Simulation summary

Q: What does DFT-r2SCAN give for Ba8FeNb7O28 [Cm] (remark: the magnetic order is undecided)?
A: The magnetization M is 0.07 μ_B/atom.

Task: estimate the DFT-r2SCAN result for P4O7S [P-1].
Answer: magnetization M 0.00 μ_B/atom